{"formula": "FrCs3H4O4", "sg": "#1", "xc": "r2SCAN", "Hill-averaged shear modulus G_H [GPa]": 10.66, "Hill Young's modulus E_H [GPa]": 27.37, "mixing energy relative to FrHO and CsHO in the Cmc21 structure [meV atom⁻¹]": 1.025, "polycrystalline Poisson's ratio ν (Hill average)": 0.284, "v_L (polycrystal) [km/s]": 2.647, "S-wave velocity of the polycrystalline material [km/s]": 1.454}
{"formula": "SnGe5Si8", "sg": "#44", "case": "carbon incorporated on the germanium sublattice (C_Ge) (site 3 of 5), 1 in every 10 substituted", "xc": "HSE06", "remark": "doubtful: it includes the strain energy of another functional's geometry", "substitution energy E_sub [eV]": 1.9}
{"formula": "AgGeAsO5", "sg": "#15", "xc": "PBEsol", "theoretical maximum gap around the Fermi energy [eV]": 0.397, "theoretical electronic gap between occupied and empty levels [eV]": 0.397}
{"formula": "In2Ga3As2Sb3 (1 0 0) surface", "sg": "#44", "case": "film thickness 8.6 Å", "xc": "r2SCAN", "nearest-neighbor distance averaged over all atoms [Å]": 2.597, "slab thickness between the outermost nuclei [Å]": 7.369, "minimum atomic pair distance r_min [Å]": 2.424}
{"formula": "YCuP (1 1 0) surface", "sg": "#109", "case": "film thickness 6.9 Å", "xc": "r2SCAN+SOC", "workfunction [eV]": 3.4}
{"formula": "CoCu2Al4", "sg": "#166", "case": "neutral interstitial oxygen atom (O_i), 28-atom supercell", "xc": "r2SCAN+rVV10", "electronic density of states near the Fermi level (within about 0.4 eV) [states/eV per atom]": 0.388, "spin polarization P close to the Fermi level [%]": -23.75, "total magnetization of the cell [μ_B]": 3.687, "maximum spin magnetic moment on a single atom [μ_B]": 1.051}
{"formula": "In8N2As4BiSb", "sg": "#8", "xc": "PET-OMAD-S (machine-learned potential)", "maximum zone-centre vibrational frequency of the computational cell [cm^-1]": 478.0, "mixing energy relative to In4NAs2Sb and In4NAs2Bi in the P3m1 structure [meV atom⁻¹]": 1.685}
{"formula": "Sc5GeTe4", "sg": "I4/m", "xc": "HSE03", "electronic density of states near the Fermi level (within about 0.2 eV) [states/eV per atom]": 0.525}
{"formula": "Ni6AuZn5", "sg": "#10", "xc": "r2SCAN", "electronic density of states near the Fermi level (within about 0.4 eV) [states/eV per atom]": 0.429}
{"formula": "Nb2MoSe2Te4", "sg": "#156", "xc": "MS-B86bl", "electronic density of states near the Fermi level (within about 0.4 eV) [states/eV per atom]": 0.625}
{"formula": "Pt3Pd (0001) surface", "sg": "#194", "case": "film thickness 4.6 Å", "xc": "HSE06", "electronic density of states near the Fermi level (within about 0.2 eV) [states/eV per atom]": 0.788}
{"formula": "BeZn2Te3 (11-20) surface", "sg": "#156", "case": "film thickness 8.4 Å", "xc": "HSE06", "theoretical band gap E_g [eV]": 2.8}
{"formula": "TaMoB", "sg": "Cmcm", "case": "(001) surface, 6.3 Å film", "xc": "r2SCAN", "nearest-neighbor distance averaged over all atoms [Å]": 2.202, "slab thickness between the outermost nuclei [Å]": 4.628, "minimum atomic pair distance r_min [Å]": 1.787}
{"formula": "Mg4SnSb (1 0 1) surface", "sg": "#123", "case": "film thickness 11.8 Å", "xc": "r2SCAN", "surface formation energy [J m⁻²]": 0.5}
{"formula": "Cs4TeHI (1 0 0) surface", "sg": "#107", "case": "film thickness 8.5 Å", "xc": "WC", "remark": "doubtful: it includes the strain energy of another functional's geometry", "surface formation energy [J m⁻²]": 0.2}
{"formula": "TaNi5 (1 1 0) surface", "sg": "#12", "case": "film thickness 12.8 Å", "xc": "r2SCAN", "workfunction [eV]": 4.8}